First-principles data

LaRu<sub>2</sub>GeSi [I4mm] by HSE06 => mean density of states in a window of roughly ±0.4 eV centred on E<sub>F</sub> 0.350 states/eV per atom
ordered Mg<sub>2.5</sub>Zn<sub>0.5</sub>Ag<sub>2</sub> [P4/mmm], neutral vacancy on the zinc sublattice, 40-site supercell by r2SCAN => mean density of states in a window of roughly ±0.4 eV centred on E<sub>F</sub> 0.271 states/eV per atom
NiCu5Al4 [P3m1], In substituting for Al (site 2 of 4), 25% In by HSE06 => mean density of states in a window of roughly ±0.4 eV centred on E<sub>F</sub> 0.265 states/eV per atom, spin polarization around the Fermi energy -7.04 %
IrCoF6 [#148], Fe substitutional on Co, 1 in 4 by r2SCAN => mean density of states in a window of roughly ±0.4 eV centred on E<sub>F</sub> 0.422 states/eV per atom, spin polarization around the Fermi energy -74.11 %, total magnetic moment per cell 17 Bohr magnetons, maximum site-projected spin moment 4.074 Bohr magnetons
Mg<sub>3</sub>AlB<sub>8</sub> [P6/mmm], neutral boron on the aluminum site, 48-site supercell by r2SCAN => mean density of states in a window of roughly ±0.4 eV centred on E<sub>F</sub> 0.188 states/eV per atom
PtCu<sub>6</sub> [I4/mmm], neutral vacancy on the platinum sublattice, 35-site supercell by r2SCAN => mean density of states in a window of roughly ±0.4 eV centred on E<sub>F</sub> 0.336 states/eV per atom
Ti3Pd5 [P4/mmm] by SOGGA11 => mean density of states in a window of roughly ±0.4 eV centred on E<sub>F</sub> 0.774 states/eV per atom
Ba<sub>2</sub>CuGe<sub>3</sub> [Fmmm] by r2SCAN => mean density of states in a window of roughly ±0.4 eV centred on E<sub>F</sub> 0.300 states/eV per atom
Sr2NiSi3 [Pmm2] by r2SCAN => mean density of states in a window of roughly ±0.4 eV centred on E<sub>F</sub> 0.384 states/eV per atom
Ni<sub>2</sub>MoGe<sub>3</sub> [Pmc2<sub>1</sub>], aluminum at the germanium position (next to 4 Mo and 2 Ni), on 1 of 12 sublattice sites by HSE06 => mean density of states in a window of roughly ±0.4 eV centred on E<sub>F</sub> 0.202 states/eV per atom
VMoPt<sub>4</sub>Si<sub>6</sub> [Pm], neutral vacancy on the platinum sublattice (site 1 of 4), 24-site supercell by PBEsol => mean density of states in a window of roughly ±0.4 eV centred on E<sub>F</sub> 0.284 states/eV per atom
TiMo<sub>2</sub>TaSi<sub>4</sub> [Pmm2], neutral vacancy on the silicon sublattice (next to 2 Mo, 6 Si, 2 Ta and 2 Ti), 32-site supercell by r2SCAN => mean density of states in a window of roughly ±0.4 eV centred on E<sub>F</sub> 0.497 states/eV per atom
V<sub>3</sub>Pd<sub>6</sub>CuAg<sub>2</sub> [Cmmm] by BEEF-vdW => mean density of states in a window of roughly ±0.4 eV centred on E<sub>F</sub> 0.934 states/eV per atom, alloy formation enthalpy from the P4/mmm parent compounds VPd<sub>2</sub>Ag and VPd<sub>2</sub>Cu 10.55 meV/atom
NbVMo<sub>8</sub>Si<sub>6</sub> [C2], neutral vacancy on the silicon sublattice (next to 8 Mo and 2 Si), 32-site supercell by HSE06 => mean density of states in a window of roughly ±0.4 eV centred on E<sub>F</sub> 0.511 states/eV per atom
SrSi<sub>2</sub> [R-3m], potassium at the strontium position, on 1 of 8 sublattice sites by r2SCAN => mean density of states in a window of roughly ±0.4 eV centred on E<sub>F</sub> 0.171 states/eV per atom
Zr<sub>2</sub>Pd<sub>9</sub>Ge [P4/mmm] by AM05 => mean density of states in a window of roughly ±0.4 eV centred on E<sub>F</sub> 0.215 states/eV per atom
Y<sub>4</sub>As<sub>3</sub>Te [P6<sub>3</sub>/mmc], selenium at the tellurium position, on 1 of 6 sublattice sites by LDA => mean density of states in a window of roughly ±0.4 eV centred on E<sub>F</sub> 0.253 states/eV per atom
ZrPtIn [F-43m], neutral In vacancy, 24-atom cell by HSE06 => mean density of states in a window of roughly ±0.4 eV centred on E<sub>F</sub> 1.000 states/eV per atom
Ni<sub>3</sub>In [Pm-3m], ruthenium at the indium position, x_Ru = 12.5% by MVS => mean density of states in a window of roughly ±0.4 eV centred on E<sub>F</sub> 0.887 states/eV per atom, spin polarization around the Fermi energy -52.23 %, total magnetic moment per cell 10.65 Bohr magnetons, maximum site-projected spin moment 1.465 Bohr magnetons
La<sub>2</sub>AsSe [P4/mmm], neutral vacancy on the arsenic sublattice, 32-site supercell by HSE06 (remark: doubtful: the average over energy may be far from the value at the Fermi level itself, and can even change the other way) => mean density of states in a window of roughly ±0.4 eV centred on E<sub>F</sub> 0.366 states/eV per atom
NiCu<sub>2</sub>Al [I-4m2], neutral vacancy on the copper sublattice (site 1 of 2), 32-site supercell by HSE06 => mean density of states in a window of roughly ±0.4 eV centred on E<sub>F</sub> 0.309 states/eV per atom
InBi2Te4 [R-3m], neutral Bi interstitial, 28-atom cell by rVV10 => mean density of states in a window of roughly ±0.4 eV centred on E<sub>F</sub> 0.282 states/eV per atom
Ti<sub>8</sub>C<sub>4</sub>N<sub>3</sub>O [R-3m], chlorine at the carbon position (site 1 of 2), on 1 of 8 sublattice sites by HISS => mean density of states in a window of roughly ±0.4 eV centred on E<sub>F</sub> 0.254 states/eV per atom
ordered HfSe<sub>1.75</sub>Te<sub>0.25</sub> [P3m1] by optB88-vdW => mean density of states in a window of roughly ±0.4 eV centred on E<sub>F</sub> 0.184 states/eV per atom
Pt<sub>5</sub>In [P-62m], cobalt at the platinum position (next to 3 In and 9 Pt), x_Co = 20% by mTASK => mean density of states in a window of roughly ±0.4 eV centred on E<sub>F</sub> 0.679 states/eV per atom, spin polarization around the Fermi energy -34.76 %, total magnetic moment per cell 2.312 Bohr magnetons, maximum site-projected spin moment 2.242 Bohr magnetons
Sc<sub>3</sub>N<sub>2</sub> [R-3m], sulfur at the nitrogen position, on 1 of 14 sublattice sites by PBEsol => mean density of states in a window of roughly ±0.4 eV centred on E<sub>F</sub> 0.589 states/eV per atom
Ni<sub>7</sub>Au<sub>2</sub> [P-31m], platinum at the nickel position (next to 6 Au and 6 Ni), on 1 of 21 sublattice sites by PBEsol => mean density of states in a window of roughly ±0.4 eV centred on E<sub>F</sub> 1.453 states/eV per atom, spin polarization around the Fermi energy -64.11 %, maximum site-projected spin moment 0.675 Bohr magnetons
HfPdNiAl [P-3m1], neutral palladium on the hafnium site, 32-site supercell by HSE06 => mean density of states in a window of roughly ±0.4 eV centred on E<sub>F</sub> 0.417 states/eV per atom
IrPd3Ge2Si2 [Pm], Cu substituting for Ge (site 1 of 2), 1 in 8 by PBEsol => mean density of states in a window of roughly ±0.4 eV centred on E<sub>F</sub> 0.272 states/eV per atom
Zr<sub>2</sub>NiZn<sub>3</sub> [P6<sub>3</sub>/mmc] by AM05 => mean density of states in a window of roughly ±0.4 eV centred on E<sub>F</sub> 0.907 states/eV per atom
La<sub>2</sub>BiO<sub>2</sub> [I4/mmm] by WC => mean density of states in a window of roughly ±0.4 eV centred on E<sub>F</sub> 0.173 states/eV per atom
MgRuAs [Pnma] by HISS => mean density of states in a window of roughly ±0.4 eV centred on E<sub>F</sub> 0.349 states/eV per atom